DFT results

compound  symmetry  case  method  result
β-ZrBaF6  -  +3% biaxial strain parallel to (001), zero out-of-plane strain  r²SCAN  ΔE vs. the undeformed cell 15.63 meV atom⁻¹; mean in-plane stress (negative in compression) 5.157 GPa
Mg8SeSTe6  Pm, no. 6  +2% uniaxial deformation along [010]  PBEsol  ΔE vs. the undeformed cell 1.258 meV atom⁻¹; axial stress under uniaxial loading (tensile positive) 0.649 GPa
FeRuTiGe  F-43m, no. 216  +1.5% uniaxial deformation along [001]  PBEsol  ΔE vs. the undeformed cell 2.807 meV atom⁻¹; axial stress under uniaxial loading (tensile positive) 4.616 GPa
rutile MoO2  -  shear strain of +2.4% between the [110] and [001] directions  SevenNet-l3i5 (machine-learned potential)  ΔE vs. the undeformed cell 0.509 meV atom⁻¹; shear stress 0.740 GPa
Sn2HfS5Se  Cm, no. 8  -4.5% uniaxial deformation along [001]  rVV10  ΔE vs. the undeformed cell 6.185 meV atom⁻¹; axial stress under uniaxial loading (tensile positive) -2.006 GPa
Zn3HgSe2Te2  R3m, no. 160  +2% uniaxial deformation along [1-100]  r²SCAN  ΔE vs. the undeformed cell 1.946 meV atom⁻¹; axial stress under uniaxial loading (tensile positive) 1.149 GPa
AlIn5As2Sb4  P3m1, no. 156  under biaxial strain of +1% in the (0001) plane  MACE-MPA-0 (machine-learned potential)  ΔE vs. the undeformed cell 1.807 meV atom⁻¹; mean in-plane stress (negative in compression) 0.875 GPa
Al4GaN5  I4/m, no. 87  uniaxial ε_[001] = +1.5%, ε_⊥ = 0  PBEsol  ΔE vs. the undeformed cell 2.324 meV atom⁻¹; axial stress under uniaxial loading (tensile positive) 5.892 GPa
Ruddlesden-Popper ZrBa2O4  -  shear strain of +4.5% between the [110] and [001] directions  rigid-ion Morse (force field)  ΔE vs. the undeformed cell 3.225 meV atom⁻¹; shear stress 1.360 GPa
CuBC4N4  P-43m, no. 215  -2.4% biaxial strain parallel to (001), zero out-of-plane strain  PET-MAD-S 1.6 (machine-learned potential)  ΔE vs. the undeformed cell 7.713 meV atom⁻¹; mean in-plane stress (negative in compression) -3.466 GPa
RaAuSeF  P4/nmm  -1.5% biaxial strain in the (110) plane  PBEsol  ΔE vs. the undeformed cell 1.728 meV atom⁻¹; mean in-plane stress (negative in compression) -0.823 GPa
PbZnAg2S4  I-4, no. 82  -1.5% biaxial strain parallel to (001), zero out-of-plane strain  r²SCAN  ΔE vs. the undeformed cell 4.376 meV atom⁻¹; mean in-plane stress (negative in compression) -2.044 GPa
ZnMgO2  P4/mmm, no. 123  +1.5% uniaxial deformation along [110]  optB88-vdW  ΔE vs. the undeformed cell 1.393 meV atom⁻¹; axial stress under uniaxial loading (tensile positive) 3.240 GPa
GaCdSbSe  R3m, no. 160  under biaxial strain of -2% in the (0001) plane  MS-PBEl  ΔE vs. the undeformed cell 7.203 meV atom⁻¹; mean in-plane stress (negative in compression) -1.970 GPa
ZnO  -  shear strain of +3% between the [1-100] and [11-20] directions  r²SCAN  ΔE vs. the undeformed cell 1.346 meV atom⁻¹; shear stress 1.219 GPa
SnAuLa  P63mc, no. 186  under biaxial strain of -2% in the (0001) plane  HSE06  ΔE vs. the undeformed cell 10.17 meV atom⁻¹; mean in-plane stress (negative in compression) -3.057 GPa
In2Al2PAs3  P-4m2  +1% biaxial strain in the (110) plane  PET-MAD-S 1.6+D3(BJ) (machine-learned potential)  ΔE vs. the undeformed cell 1.434 meV atom⁻¹; mean in-plane stress (negative in compression) 0.909 GPa
W  -  uniaxial ε_[111] = +1%, ε_⊥ = 0  EAM (force field)  ΔE vs. the undeformed cell 2.435 meV atom⁻¹; axial stress under uniaxial loading (tensile positive) 5.045 GPa
downeyite (SeO2)  -  -3% biaxial strain parallel to (001), zero out-of-plane strain  r2SCAN+D3(BJ)  ΔE vs. the undeformed cell 5.839 meV atom⁻¹; mean in-plane stress (negative in compression) -2.365 GPa
HgAg2Br2I2  P1, no. 1  under biaxial strain of +0.75% in the (010) plane  PBEsol  ΔE vs. the undeformed cell 0.190 meV atom⁻¹; mean in-plane stress (negative in compression) 0.120 GPa
Cd3ZnSSe2Te  Cm, no. 8  uniaxial ε_[010] = +3%, ε_⊥ = 0  Stillinger-Weber (force field)  ΔE vs. the undeformed cell 7.003 meV atom⁻¹; axial stress under uniaxial loading (tensile positive) 2.718 GPa
rock-salt PbSe  Fm-3m  -2.4% biaxial strain in the (110) plane  r²SCAN  ΔE vs. the undeformed cell 10.99 meV atom⁻¹; mean in-plane stress (negative in compression) -2.582 GPa
rock-salt SnTe  Fm-3m, no. 225  +3% uniaxial deformation along [110]  HSE06  ΔE vs. the undeformed cell 9.039 meV atom⁻¹; axial stress under uniaxial loading (tensile positive) 1.586 GPa
PbK2Se2O8  R-3m, no. 166  under biaxial strain of -2.4% in the (11-20) plane  PBEsol+D3  ΔE vs. the undeformed cell 4.628 meV atom⁻¹; mean in-plane stress (negative in compression) -2.109 GPa
Mn2CoAl  F-43m  -1.5% biaxial strain in the (110) plane  r²SCAN  ΔE vs. the undeformed cell 6.143 meV atom⁻¹; mean in-plane stress (negative in compression) -5.247 GPa
AlInO3  R3m, no. 160  +1.5% uniaxial deformation along [11-20]  r²SCAN  ΔE vs. the undeformed cell 1.552 meV atom⁻¹; axial stress under uniaxial loading (tensile positive) 3.156 GPa
Hg2Zn2SeTe3  P3m1, no. 156  under biaxial strain of -2.4% in the (10-10) plane  PET-MAD-S 1.6 (machine-learned potential)  ΔE vs. the undeformed cell 8.365 meV atom⁻¹; mean in-plane stress (negative in compression) -1.875 GPa
BeZnSe2  R3m  +3% uniaxial strain along [0001]  MACE-MPA-0 (machine-learned potential)  ΔE vs. the undeformed cell 6.543 meV atom⁻¹; axial stress under uniaxial loading (tensile positive) 3.362 GPa
LaLi2AgP2  P-3m1, no. 164  uniaxial ε_[0001] = +3%, ε_⊥ = 0  r²SCAN  ΔE vs. the undeformed cell 6.432 meV atom⁻¹; axial stress under uniaxial loading (tensile positive) 3.657 GPa
ZrTlLiF6  P312, no. 149  under biaxial strain of -1.5% in the (0001) plane  BEEF-vdW  ΔE vs. the undeformed cell 1.739 meV atom⁻¹; mean in-plane stress (negative in compression) -0.797 GPa
Zn5CdS4Se2  P3m1, no. 156  shear strain of +6.75% between the [0001] and [11-20] directions  PET-MAD-S 1.6 (machine-learned potential)  ΔE vs. the undeformed cell 7.079 meV atom⁻¹; shear stress 1.558 GPa
Mo4WTa  Cmmm, no. 65  under biaxial strain of -1% in the (010) plane  EAM (force field)  ΔE vs. the undeformed cell 4.588 meV atom⁻¹; mean in-plane stress (negative in compression) -4.603 GPa